Simulation summary

Task: estimate the ωB97X-D3(BJ) result for the pre-reactive complex for gas-phase ligand exchange between IrF₆ and AlH(CH₃)₂ to form IrHF₅ and Al(CH₃)₂F (multiplicity = 4).
Answer: Al-F bond distance (bond that forms during the reaction) 1.88 Å and Al–F Mayer BO (bond made in the reaction) 0.54

Q: What does ωB97X-D3(BJ) give for an intermediate of the gas-phase ligand exchange AlF3 + Al(CH3)3 → Al(CH3)F2 + Al(CH3)2F (singlet, with both the old and the new bonds)?
A: The Al-F bond distance (bond that forms during the reaction) is 1.84 Å and the Al–F Mayer BO (bond made in the reaction) is 0.53.